Computed values

Q: What does hybrid DFT (HSE06) give for F on O's site next to La on Hf's site in HfO2 (Pca21) (charge +1, spin 1/2, on the O site with 3 Hf at a mean 2.10 Å, about C1 symmetry, nucleus: Hf with 7 O at 2.01 to 2.33 Å, 2.09 Å from the atom with the most spin) (remark: a lower, rearranged state exists; the electron may be partly the host's own)?
A: The net spin within the atom's Voronoi cell is -0.011 electrons, the net s-electron spin within the atom's projector augmented-wave sphere is -0.001 electrons, the integrated p spin density inside the atomic PAW sphere is -0.001 electrons and the d-orbital spin population in the atom's PAW sphere is -0.011 electrons.

Task: estimate the TASK on r²SCAN geometries result for Si-doped cubic SrTiO3 (Pm-3m) with 12.5% of the Ti sites substituted (2.1×10²¹ cm⁻³) (periodically doped with neutral impurities, r2SCAN cell parameters from before doping, excluding SOC) (remark: not checked against measurements).
Answer: doped-to-undoped conduction band velocity ratio at the filling level for one electron per dopant, corrected for supercell band folding 0.94, spectral weight of the unfolded conduction band at the hypothetical EF for n = N_dopant 89 %, Si character of the CB (at EF for 1 e⁻ per dopant) 0.1 % and contribution of the replaced host atom to the conduction band before doping, at the Fermi level for one electron per dopant 12 %

Task: estimate the DFT (r2SCAN) result for a Ga atom (bonded to 4 O; 3.68 Å from the defect) at interstitial H (charge -1; as a hydroxyl; nearest metals Ga at 2.2 Å, Ga at 2.4 Å, In at 2.7 Å, In at 3.0 Å and Ga at 3.2 Å) in indium gallium oxide (amorphous, 1 In per 5 Ga) (remark: not checked against measurements; a learned potential made the glass; metals trap two of the electrons, and in HSE06 such forms are almost never as stable as charge +1; includes a lasting rearrangement of the glass; without the cell's charged background, about 0.2 eV higher per unit of positive charge; with the core hole its sign may differ).
Answer: Ga 1s binding energy shift without final-state effects, relative to the Ga average in the defect-free film 0.35 eV and initial-state Ga 1s core-level binding energy shift relative to the same atom in the defect-free structure 0.22 eV

Task: estimate the rev-vdW-DF2 result for the band of the O-H stretch of weakly hydrogen-bonded OH bonded to Al and Si (one mode per cell) at the reacting site before the step Al-O-H* + HfCl4 → Al-O-HfCl3* + HCl (earlier: AlMe3 monomer binds at O-H and loses Me as CH4, then H2O replaces the grafted group's Me with OH, releasing CH4 (twice)) on (101) surface of α-cristobalite SiO2 with 4.9 Q³ silanols/nm² (cell area 1.6 nm²) (remark: not checked against measurements).
Answer: surface-normal component of the infrared intensity per cell 1.1 km/mol

Task: estimate the DFT (PBEsol) result for interstitial Ag in Si2N2O (Cmc21) (in the lowest form on its migration path) (remark: not checked against measurements).
Answer: lowest principal value of the elastic dipole tensor for q = +1, EF = E_VBM (positive = expansive) -1.9 eV, intermediate principal value of the elastic dipole tensor (positive = expansive) for charge state +1, Fermi level at the VBM -0.6 eV and maximum principal elastic dipole, charge +1, EF − E_VBM = 0 (positive for expansion) 0.1 eV

Q: What does DFT (r2SCAN) give for V_N near the SiO2/GaN interface on the polar faces of GaN (SiO2/GaN interface 2, nitrogen-polar (000-1) orientation of the GaN, 5.9 Å into the GaN) (remark: one site in one model; one charge is only metastable; the same calculation in HSE06 missed its lab check)?
A: The +2/+1 trap level above the GaN valence band edge is -0.11 eV, the +1/0 trap level above the GaN valence band edge is 2.37 eV and the 0/-1 trap level above the GaN valence band edge is 2.52 eV.

Q: What does hybrid DFT (HSE06) give for an O vacancy with added 2 H near the interface of monoclinic HfO2(001) on amorphous SiO2 (0.7 Å into the monoclinic HfO2 from interface 1) (remark: one site in one model)?
A: The net spin moment of the cell at charge -2 is 0.00 μ_B.

Task: estimate the r²SCAN+rVV10 result for tetragonal-phase HfO2 (P42/nmc) with substitutional carbon on 3.12% of the anion sublattice and 3.12% of oxygen sites left empty as compensating vacancies (no applied stress or strain, modeled with a Hf32C2O60 cell) (remark: not checked against measurements; the tetragonal cell is distorted, and is tetragonal only on average).
Answer: average high-frequency dielectric constant ε∞ 4.99

Q: What does r²SCAN+rVV10 give for the band of the scissor of CH2 bonded to C and N (mixed with the antisymmetric deformation of CH3 bonded to N; antisymmetric deformation of CH3 bonded to C; one mode per cell) at the reacting site after the step N-Hf(NH2)(NEtMe)2* + NH3 → N-Hf(NH2)2(NEtMe)* + HNEtMe (earlier: Hf(NEtMe)4 binds at N-H and loses NEtMe as HNEtMe, then NH3 replaces the grafted group's NEtMe with NH2, releasing HNEtMe) on β-Si3N4(0001) with 6.0 NH2 and 6.0 NH per nm² (1.5 nm² cell) (remark: such values missed their lab check in r2SCAN+rVV10; the product may have lower forms)?
A: The wave number (harmonic) is 1481 cm-1 and the harmonic frequency of the deuterated isotopologue (D replacing H) is 1069 cm-1.

Task: estimate the hybrid DFT (HSE06) result for Ti on Zr's site next to a vacancy of O in monoclinic ZrO2 (P21/c) (charge -1, spin 1/2, on the O site with 3 Zr at a mean 2.09 Å, about C1 symmetry, nucleus: O with 2 Zr at 2.03 to 2.12 Å and 1 Ti at 2.04 Å, 2.04 Å from the atom with the most spin) (remark: the sign means little, as η is near 1).
Answer: ¹⁷O quadrupolar coupling constant CQ -0.65 MHz and electric field gradient asymmetry parameter 0.92

Task: estimate the HSE06 ΔSCF on r²SCAN geometries result for an O atom (neighbours Zn at 1.92 Å (which has 4 O), Zn at 1.96 Å (3 O), Zn at 1.98 Å (3 O), In at 2.20 Å (5 O); 2.82 Å from the defect) at an O vacancy holding two H (charge 0; as two H on metals; the missing O was bonded to 1 Ga and 2 Zn; nearest metals Ga at 1.9 Å, Zn at 1.9 Å, Zn at 2.1 Å, Zn at 3.1 Å and Ga at 3.3 Å) in a-InGaZnO (In:Ga:Zn = 1:1:2) (remark: not checked against measurements; a learned potential made the glass).
Answer: EB(O 1s) − ⟨EB(O 1s, defect-free film)⟩ 0.15 eV

Q: What does rev-vdW-DF2 on r²SCAN+rVV10 geometries give for one triplet O2 molecule in Ga2O3 with an amorphous structure (at one supercell's bottleneck, with a closest O–Ga contact of 2.16 Å and its centre 1.44 Å from the nearest atom of the empty host) (remark: not checked against measurements; a learned potential made the glass; bonds of the glass change; the search can miss sites where the gas takes an electron or reacts; the gas only turns or shifts at the saddle; the gas is partly an ion, which semilocal DFT favours; some of the gas's spin passes to the glass; the barrier is only a lower bound for its path; a lower path may be missing)?
A: The permeation energy barrier ΔE_perm (top of the easiest pathway through the glass, with the free gas as zero) is 3.52 eV and the percolation barrier for diffusion through the glass, measured from the deepest site is 3.38 eV.

Q: What does PBE0-D3(BJ)/SMD//B3LYP-D4 give for HO2⁻-mediated oxidation of the Si-Si bond of Si(OH)3-Si(SiH3)(GeH3)2 (cluster model for SiGe) in water (extra explicit H2O: 3, etchant: 1 mol/L, reaction type: multistep oxidation) (remark: this method missed its lab check; the change with temperature is unreliable)?
A: The log10(k_Eyring/s⁻¹) per bond at 80 °C with 1 mol/L etchant is 6.0.

Task: estimate the ωB97M-V/C-PCM//B3LYP-D4 result for H3O⁺-assisted cleavage of the Ga–O bond by HF in water for the Ga(OH)F(H2O)-OGa(OH)2(H2O) cluster model of Ga2O3 (via initial addition of the incoming ligand to the metal, 1 M etchant as a preformed complex, 3 added explicit waters) (remark: this method missed its lab check; the change with temperature is unreliable; the metal has fewer neighbors than in many solids, so may react far more easily than its film; the metal may hold too few waters; ωB97M-V's barriers on metals are below measured ones; forms with a further bridge, which can be much lower, were left out).
Answer: log10 of the pseudo-first-order Eyring rate constant per bond in s⁻¹ at 80 °C and 1 mol/L preassociated etchant 5.3

Task: estimate the LDA + Landauer transport result for Mn-for-Al substitution at the Σ7 [-111] (321) symmetrical tilt GB of NiAl (CsCl prototype) (number of solute atoms per unit GB area = 1.09 nm⁻²) (remark: the same calculation in r2SCAN missed its lab check on pure metals' clean boundaries; what a magnetic solute adds depends strongly on the functional; may not be converged).
Answer: impurity-induced excess boundary resistance (resistance × area) 0.049 fΩ m², resistance-area product 0.742 fΩ m², mean probability of electron backscattering at the interface 43.8 % and Landauer conductance per unit area 0.5904 ×10¹⁵ S/m²

Task: estimate the ωB97X-D3(BJ) result for the reactant complex of the gas-phase ligand exchange IrCl3 + AlH(CH3)2 → IrHCl2 + Al(CH3)2Cl (triplet).
Answer: Ir–Cl distance (bond broken in the reaction) 2.35 Å, Mayer bond order of the Ir–Cl bond broken in the reaction 0.54, Al–H distance (bond broken in the reaction) 1.58 Å, Mayer bond order of the Al–H bond broken in the reaction 0.94, r(Ir–H) for the bond made in the reaction 4.07 Å and Ir-H Mayer bond order (bond formed by the reaction) 0.00

Q: What does r²SCAN on r²SCAN+rVV10 geometries give for the reaction Si-O + CH3OH → Si-OCH3 + H-O of one molecule with one Si-O bond in OSG (SiCOH) with one methyl group per three Si atoms (modeled as Si30C10O55H30) (one bond chosen as representative, 1.64 Å long, coordination 3 O + 1 C at the attacked Si and 2 Si at the leaving O, angle at that O 132°) (remark: barely checked against measurements; the glass is a bond-switching model; probably about 0.2 eV too low, to judge by coupled cluster on molecules)?
A: The E(TS) − E(free molecule) − E(empty glass) is 1.49 eV and the reaction barrier measured from the molecule's most stable state beside the bond is 1.70 eV.

Q: What does harmonic transition-state theory on rev-vdW-DF2 give for the reaction SiH2I2* → SiHI2* + H* on Si-terminated PtSi(011) (axes b < a < c) precovered with 3.8 CH3 per nm² (surface cell area 1.58 nm²) (remark: this method missed its lab check on clean surfaces' barriers)?
A: The log10 of the forward rate coefficient in s⁻¹ at 200 °C is 10.3, the log10 of the forward rate coefficient in s⁻¹ at 300 °C is 10.6, the log10 of the forward rate coefficient in s⁻¹ at 400 °C is 10.8 and the log10 of the reverse rate coefficient in s⁻¹ per surface site at 300 °C, for unit coverages of the reacting species is -1.0.

Q: What does RPBE ΔSCF on r²SCAN+rVV10 geometries give for a surface O atom (bonded to Ir, and to Nb of the adsorbate; 0.7 Å above the adsorbate-free surface's top heavy atom) beside intact adsorbed NbCl5 on Ir(111) slab with a p(2×2) array of O adatoms in threefold fcc positions (¼ monolayer) (adsorbed at a surface density of 0.98 × 10¹⁴ per cm²) (remark: its lab check passed, but had no case like this; partly dissociated, with a bond stretched by over 18%; at best metastable, as a reacted form is lower; a bond of the surface opens)?
A: The O 1s binding energy (referenced to the Fermi level, calibrated to one measured line) is 529.94 eV.

Task: estimate the rev-vdW-DF2 with HSE06 band edges result for a Br substitutional on O in zeta-diniobium pentoxide (4e site, 2 × Nb at avg. 1.93 Å, all Δμ = 0 vs. the pure elements) (remark: not checked against measurements).
Answer: energy of defect formation with the Fermi level at the gap centre 2.82 eV and favored charge state for the Fermi level at the gap center 1 e

Task: estimate the ωB97M-V/SMD//B3LYP-D4 result for the SiH3-SiH3 silicon cluster model with its Si-Si bond oxidized by H2O2 in aqueous solution (extra explicit H2O: 2, etchant: 1 mol/L, reaction type: multistep oxidation) (remark: this method missed its lab check).
Answer: relative electronic energy of the pre-reactive complex (separated reactants set to zero) -13.5 kJ/mol, electronic energy of the first transition state (Si-O bond formation) relative to the separated reactants 76.6 kJ/mol, electronic energy of the intermediate relative to separated reactants, bond intact 69.9 kJ/mol, electronic energy of the second transition state relative to the separated reactants (Si-O forms, Si-Si breaks and O-O breaks) 80.8 kJ/mol and Eel(product complex) − Eel(separated reactants) -524.1 kJ/mol

Q: What does PBEsol ΔSCF on HSE06 geometries give for an O atom (bonded to 3 Hf at 2.05 to 2.20 Å; 3.4 Å from the defect's centre; 1.9 Å into the amorphous HfO2 from the interface) at a Ge dangling bond (backed by three Ge) (charge -1; 0.2 Å into the Ge from the interface) in a stack of HfO2 on Ge(001) (remark: atoms' shifts narrowly missed their lab check; one small model of the interface; includes a wider rearrangement of the stack)?
A: The ΔBE (O 1s, same atom, with defect minus without) is 0.18 eV, the contribution of initial-state effects to the oxygen 1s XPS shift compared with the same atom without the defect is 0.20 eV and the final-state (screening) contribution to the O 1s binding energy shift relative to the same atom in the defect-free structure is -0.02 eV.

Q: What does DFT (r2SCAN) give for an O atom (bonded to 3 Ga; 3.94 Å from the defect) at an O vacancy with one H 2.9 Å away (charge -1; as H on metal; the missing O was bonded to 3 Ga; the metals nearest to the vacant site are Ga at 1.5 Å, Ga at 1.6 Å, Ga at 2.1 Å, Ga at 3.1 Å and Ga at 3.5 Å) in gallium zinc oxide (amorphous, 5 Ga per 1 Zn) (remark: not checked against measurements; a learned potential made the glass; metals trap two of the electrons; without the cell's charged background, about 0.2 eV higher per unit of positive charge; with the core hole its sign may differ)?
A: The O 1s binding energy shift without final-state effects, relative to the O average in the defect-free film is 0.48 eV and the initial-state O 1s core-level binding energy shift relative to the same atom in the defect-free structure is -0.26 eV.

Q: What does rev-vdW-DF2 give for CH3CH2CH3(a) → CH3CH2CH2(a) + H(a) on the Pt(111) facet?
A: The length of the breaking C-H bond in the transition state is 1.53 Å, the modulus of the imaginary harmonic frequency of the transition structure on a rigid slab is 921 cm-1, the transition-state net Bader charge of the adsorbate is 0.20 e and the ZPVE correction to the forward barrier height is -0.12 eV.